compound	space group	case	experiment	theory	remark	ΔHf [eV/atom]
orthorhombic Pu₂SOF₂	I222, #23	-	-	GGA-PBEsol	-	-2.87
orthorhombic AlIrO₄	Pmmn, #59	-	-	GGA-PBEsol	-	-1.76
monoclinic Hg₆S₄SeTe	Cm, #8	-	-	GGA-PBEsol	-	-0.18
tetragonal PtFe₂W	I4̄m2, #119	-	-	GGA-PBEsol	-	-0.12
orthorhombic Al₈AgNi₆Pt	Cmmm, #65	-	-	r²SCAN	doubtful: it includes the strain energy of another functional's geometry	-0.65
tetragonal Nb₂BiInO₈	I4̄, #82	-	-	HSE	-	-2.22
monoclinic In₂CuNaSe₂Te₂	C2, #5	-	-	PET-OMAD-S+D3(BJ) (machine-learned potential)	-	-0.37
trigonal Sn₄Pt₆Pd	P3m1, #156	-	-	GGA-PBEsol	-	-0.38
monoclinic MnMg₂Cl₆	C2/m, #12	ferromagnetic	-	r2SCAN+rVV10	-	-2.03
tetragonal Ni₃Sn	I4/mmm, #139	-	Ni3Sn (LT, P63/mmc): formation enthalpy -93.8 kJ/mol (298 K)	SevenNet-l3i5 (machine-learned potential)	-	-0.20
ScInSnTe₄	-	two-dimensional (2D) nanosheet	-	vdW-DF-cx	doubtful: it includes the strain energy of another functional's geometry	-0.53
Mg7S5SeTe	R3m	-	-	GGA-PBEsol	-	-1.32
rhombohedral Pb₂GeI₆	R3̄m, #166	-	-	r2SCAN+rVV10	-	-0.85
monoclinic SnNi	C2/m, #12	-	SnNi (phase not stated): formation enthalpy -62.7 kJ/mol (298 K)	GGA-PBEsol	-	-0.30
monoclinic RhCo₂Fe	C2/m, #12	-	-	GGA-PBEsol	-	0.07
BaFe2SnO6	P4/mmm	-	-	MS-PBEl	-	-1.42
monoclinic Pb₂Te₃	C2/c, #15	-	-	PET-OMAD-S (machine-learned potential)	-	-0.22
trigonal PbGe₃C₂	P3m1, #156	-	-	LAK	doubtful: it includes the strain energy of another functional's geometry	0.84
tetragonal Cu₅Ag₂	I4/mmm, #139	I4/mmm symmetry prior to optimization	-	GGA-PBEsol	-	0.05
orthorhombic SnAg₃Sr₄	Pmm2, #25	-	-	GGA-PBEsol	-	-0.36
monoclinic Zn₂PbNa₂S₄	C2/m, #12	-	-	r²SCAN	-	-0.95
TlCu2BiCl6	R-3	-	-	rSCAN	doubtful: it includes the strain energy of another functional's geometry	-0.91
ReFeAl	I4mm	-	-	GGA-PBEsol	-	-0.25
cubic CaLi₂Ge	Fm3̄m, #225	-	-	RPA@r2SCAN	-	-0.44